Computed values

At the r²SCAN level, TiSnBi (Fddd, #70) shows a ρλ product along the least favorable axis of 31.6 ×10⁻¹⁶ Ω m².